First-principles data

aqueous [La(H2PO4)(H2O)8]²⁺ (tricapped trigonal prismatic, singlet, ligand bound by 1 phosphoryl O, protonated at phosphoryl O ×2; ligand, in any protonation state: phosphate) was studied in ωB97M-V/SMD//B3LYP-D4 with no outer waters, where its Wiberg bond order from La to the ligand's phosphoryl O equals 0.35, its lowest La–OH2 Wiberg bond index equals 0.23 and its largest La–O(water) Wiberg bond index equals 0.25.